DFT results

- AgTe3 (Im-3m, #229): r²SCAN+rVV10 mass per unit volume 7.27 g/cm3, formation energy ΔEcp relative to the most competing phases 11 meV/atom, E_coh 2.69 eV per atom, electronic DOS g(EF) 0.61 per eV per atom
- spinel ZnAl2S4: r²SCAN mass per unit volume 3.27 g/cm3, formation energy ΔEcp relative to the most competing phases -27 meV/atom, E_coh 4.13 eV per atom; vs experiment: density 3.3 g/cm³ (spinel)